DFT results

Ti7O13 (space group C2/m, no. 12) by r²SCAN (remark: the magnetic order is undecided) => magnetization M 0.00 μB per atom
NdYSeS2 (space group Pnma, no. 62) by HSE06+D3 (remark: 4f moments left out) => magnetization M 0.00 μB per atom